Within PBE, the (10-10) facet of lonsdaleite (carbon) [P6₃/mmc] (17.4 Å film, hydrogen-capped) is found to have an EA of 0.97 eV.
Within LDA, monoclinic ordered Ga₀.₂₅Al₀.₇₅N (010) [Cm] (6.3 Å film) is found to have an EA of 3.55 eV.
A 2D form of triclinic NbSe₂Br₂ [P-1] (2 layers) was studied in PBE+D3(BJ), where its EA equals 4.17 eV.
Within PBEsol, orthorhombic ordered Ga₀.₄Al₀.₆P₀.₄As₀.₆ (100) [Imm2] (8.0 Å film) is found to have an EA of 4.28 eV.